alpha-cristobalite SiO2 (101) surface carrying 4.9 × 10¹⁴ single silanols/cm², band of the umbrella of CH3 bonded to Si (3 modes per cell) at the reacting site before the step O-SiMe3* + AlMe2(OiPr) → O-AlMe(OiPr)* + SiMe4 (earlier: SiMe3(NMe2) binds at O-H and loses NMe2 as HNMe2), supercell cross-section 1.6 nm²
functional: rev-vdW-DF2
remark: such values missed their lab check in r2SCAN+rVV10
intensity-weighted mean harmonic frequency: 1243 cm-1